crystal, space group, method, result
KBr₃, "Pbca, no. 61", r²SCAN, clamped-ion permittivity ε_∞ computed with the r2SCAN functional 3.49
Hf₂Cd, "I4/mmm, no. 139", r²SCAN, D_calc 12.00 g cm⁻³; energy above the convex hull of competing phases -17 meV/atom; E_coh 4.69 eV per atom; D(E_F) 0.78 per eV per atom